| compound | space group | system | functional | remark | defect formation energy [eV] |
|---|---|---|---|---|---|
| Mg6ZnO7 | C2/m | Zn_Mg^0 center (site 2 of 3), relative to the pure elements, supercell of 42 atoms | PBEsol | - | 2.83 |
| Ge3Si5 | P3m1 | neutral Si vacancy (site 5 of 5), 32-atom cell, Si-rich | PBEsol | - | 2.41 |
| HfSiC2 | R3m | Si_i^0 center, relative to the pure elements, supercell of 28 atoms | PBEsol | - | 0.98 |
| TaWMo2Se8 | Pmm2 | V_Se^0 center (next to 2 Mo and 1 Ta), relative to the pure elements, supercell of 24 atoms | MACE-MPA-0 (machine-learned potential) | doubtful: it includes the strain energy of another functional's geometry | 2.17 |
| YInO3 | R32 | V_Y^0 center, relative to the pure elements, supercell of 30 atoms | r2SCAN | - | 14.22 |
| CaAg | Cmcm | Ca_i^0 center, supercell of 24 atoms, under calcium-rich conditions | PBE | - | 1.87 |
| Ga3AlAs2Sb2 | Pmm2 | V_As^0 center (next to 2 Al and 2 Ga), relative to the pure elements, supercell of 32 atoms | PBEsol+D3 | doubtful: it includes the strain energy of another functional's geometry | 3.40 |
| NbMoN2 | Pmm2 | neutral Nb-on-Mo antisite, 32-atom cell, from the pure elements | PBEsol | doubtful: it includes the strain energy of another functional's geometry | -1.61 |
| Mo2SSe3 | P3m1 | S_Se^0 center (site 1 of 3), relative to the pure elements, supercell of 24 atoms | PET-MAD-S 1.6+D3(BJ) (machine-learned potential) | - | -0.48 |
| AlB2N3 | Cmc2_1 | N_i^0 center, relative to the pure elements, supercell of 48 atoms | LDA | doubtful: it includes the strain energy of another functional's geometry | 3.29 |
| C54 TiSi2 | - | V_Si^0 center, supercell of 36 atoms, under silicon-rich conditions | PBEsol | - | 2.85 |
| WMoS4 | P-3m1 | W_Mo^0 center, relative to the pure elements, supercell of 48 atoms | r2SCAN | doubtful: it includes the strain energy of another functional's geometry | 0.25 |
| Y3ScCu4 | Im-3m | V_Sc^0 center, relative to the pure elements, supercell of 32 atoms | r2SCAN | - | 1.99 |
| Ta2BP | R-3m | O_i^0 center, relative to the pure elements, supercell of 28 atoms | r2SCAN | - | -0.74 |
| GdB6 | Pm-3m | V_B^0 center, supercell of 28 atoms, under boron-rich conditions | PET-OMat-S (machine-learned potential) | - | 2.97 |
| vulcanite CuTe | - | V_Te^0 center, supercell of 32 atoms, under tellurium-rich conditions | rVV10 | - | 1.13 |
| Tc2Al | I4/mmm | neutral Al vacancy, 27-atom cell, Al-rich | AM05 | doubtful: it includes the strain energy of another functional's geometry | 3.66 |
| TiO2-II | Pbcn | neutral O vacancy, 24-atom cell, O-rich | MACE-MPA-0 (machine-learned potential) | - | 4.93 |
| Ba2ZrHfO6 | P4/mmm | V_O^0 center (next to 1 Hf and 1 Zr), relative to the pure elements, supercell of 30 atoms | PBE | - | 6.55 |
| Hf3TiS8 | P2/m | neutral Ti interstitial, 24-atom cell, from the pure elements | LDA | doubtful: it includes the strain energy of another functional's geometry | -2.60 |
| InGa2AlO6 | R3 | neutral In-on-Al antisite, 40-atom cell, from the pure elements | PBEsol | - | 4.21 |
| Li2SiO3 | Cmc21 | neutral O interstitial, 48-atom cell, from the pure elements | SevenNet-0 (machine-learned potential) | - | 1.88 |
| Ga4AsP3 | P-43m | V_As^0 center, relative to the pure elements, supercell of 32 atoms | LDA | doubtful: it includes the strain energy of another functional's geometry | 3.82 |
| Si5C3 | Pm | V_Si^0 center (site 2 of 5), supercell of 32 atoms, under silicon-rich conditions | LAK | doubtful: it includes the strain energy of another functional's geometry | 3.18 |
| Hf2SSe2Te | P3m1 | Te_S^0 center, 24-atom supercell, +1.2% in-plane biaxial strain, (0001)-oriented in the ordered crystal's frame, pure-element reservoirs | LAK | doubtful: it includes the strain energy of another functional's geometry | 2.00 |
| W2Mo2Se7Te | P3m1 | neutral W vacancy (site 2 of 2), 36-atom cell, from the pure elements | r2SCAN+D3(BJ)-ATM | - | 5.06 |
| TaSnS2 | P6_3/mmc | O_i^0 center, relative to the pure elements, supercell of 32 atoms | SevenNet-l3i5 (machine-learned potential) | - | -2.02 |
| LiMn2InTe4 | I-42m | In_Mn^0 center, relative to the pure elements, supercell of 32 atoms | r2SCAN | - | 1.02 |
| GeSi3 | P3m1 | neutral Si vacancy (next to 1 Ge and 3 Si), 72-atom cell, Si-rich | PET-OMat-S (machine-learned potential) | - | 3.34 |
| MoNbS2Se2 | P-6m2 | neutral Se vacancy, 24-atom cell, from the pure elements | PET-OMAD-S (machine-learned potential) | doubtful: it includes the strain energy of another functional's geometry | 2.40 |
| In3NPAs | P3m1 | P_N^0 center, relative to the pure elements, supercell of 24 atoms | r2SCAN | - | -1.55 |
| GaAl2N3 | P2 | H_i^0 center, relative to the pure elements, supercell of 24 atoms | PBEsol | doubtful: it relaxed to a cell whose proportions differ from the given one's by over 8% | 3.03 |